Simulation summary

formula	symmetry	system	functional	result
rhombohedral ordered In0.4Ga0.4Al0.2As	R3m	-	HSE06	calculated largest energy gap near the Fermi level 0.580 eV; calculated energy separation between the highest filled and lowest empty states 0.580 eV
tetragonal TiTaNbC3	I4mm	neutral Ti-on-Ta antisite, vs. pure elements, 30 atoms/cell	PBEsol	ΔEf -0.50 eV
CaFCl	P63/mmc	(11-20) surface, 7.9 Å film	r2SCAN	E_surf 0.58 J/m2
hexagonal Na2CuTiS4	P-6m2	substitutional Cl impurity at the S site (next to 3 Ti), 25% Cl-doped	r2SCAN+rVV10	density of electronic states g(E) within roughly 0.4 eV on either side of the Fermi level 0.319 states/eV per atom